formula	case	theory	remark	⁷¹Ga quadrupole coupling C_Q (eQV_zz/h) [MHz]
low-density amorphous InGaZnO4 (5.53 g/cm³)	Ga atom (bonded to 4 O at 1.77 to 1.92 Å), defect-free, melt-quenched sample 2	LAK on r²SCAN geometries	such values missed their lab check; a learned potential made the glass	21.2